Cu4Sn2BiSb in P-6m2, 1/1 superlattice
functional: PBEsol
mean density of states in a window of roughly ±0.4 eV centred on EF: 0.377 states/eV per atom

ZrTiNb4Cd2 in P-4m2, 1/1 superlattice
functional: r²SCAN
heat of formation: 0.10 eV atom⁻¹